DFT results

adsorbed MoO₂Cl₂ on tetragonal MoSi₂(112) (Si termination, 5.6 I/nm² preadsorbed), 1.24 nm² cell | rev-vdW-DF2 (remark: this method missed its lab check on clean surfaces; the surface itself rearranges; the layer rearranges into a higher form than its reference, and a lower one may exist; an adsorbed state may be short-lived; the search may have missed a lower arrangement of the layer) | ΔΔE_ads vs. clean surface (positive = weaker binding): 1.29 eV
adsorbed SiH₃SiH₂ on the Si-terminated (110) surface of Mo₃Si at a preadsorbed Si coverage of 14.8 atoms nm⁻², 1.35 nm² cell | optB88-vdW//rev-vdW-DF2 (remark: the same calculation in rev-vdW-DF2 missed its lab check on clean surfaces; an adsorbate has partly split; the layer has a lower arrangement that the search missed) | ΔΔE_ads vs. clean surface (positive = weaker binding): 0.95 eV
SiH3CH3 adsorbed on Si-terminated IrSi(011) (axes b < a < c) precovered with 2.5 CH2CHCH2 per nm², 1.57 nm² cell | RPBE//rev-vdW-DF2 (remark: the same calculation in rev-vdW-DF2 missed its lab check on clean surfaces; it may split as it lands) | ΔΔE_ads vs. clean surface (positive = weaker binding): 0.04 eV
Ni(dmap)2 adsorbed on Ni/Si-terminated NiSi(111) precovered with 5.2 Cl per nm², 1.54 nm² cell, dmap: 1-dimethylamino-2-propoxide | r²SCAN+rVV10//rev-vdW-DF2 (remark: the same calculation in rev-vdW-DF2 missed its lab check on clean surfaces; the layer rearranges into a higher form than its reference, and a lower one may exist; an adsorbed state may be short-lived; the search may have missed a lower arrangement of the layer) | ΔΔE_ads vs. clean surface (positive = weaker binding): 2.15 eV
(CH3)2NNH2 adsorbed on Mo(110) precovered with 1.1 PhMe per nm², 1.75 nm² cell | RPBE//rev-vdW-DF2 (remark: the same calculation in rev-vdW-DF2 missed its lab check on clean surfaces; the clean surface's cell may differ in width) | ΔΔE_ads vs. clean surface (positive = weaker binding): 0.24 eV
CO₂ on CO-precovered Rh(211) (9.4 CO/nm²), 1.07 nm² cell | rev-vdW-DF2 (remark: this method missed its lab check on clean surfaces; it binds differently on the clean surface) | ΔΔE_ads vs. clean surface (positive = weaker binding): 0.50 eV
SiH₄ on CoSi₂(111), Si termination, precovered with 4.0 (Cp) per nm², 1.49 nm² cell | r²SCAN+rVV10//rev-vdW-DF2 (remark: the same calculation in rev-vdW-DF2 missed its lab check on clean surfaces; the layer has a lower arrangement that the search missed; the clean surface's cell may differ in width) | ΔΔE_ads vs. clean surface (positive = weaker binding): -0.07 eV
Ru(tmm)(CO)3 adsorbed on Al-terminated RuAl(100) precovered with 14.9 Al per nm², 1.61 nm² cell, tmm: trimethylenemethane | RPBE//rev-vdW-DF2 (remark: the same calculation in rev-vdW-DF2 missed its lab check on clean surfaces; the surface itself rearranges; an adsorbed state may be short-lived; the layer is metastable; it binds differently on the clean surface) | ΔΔE_ads vs. clean surface (positive = weaker binding): 0.69 eV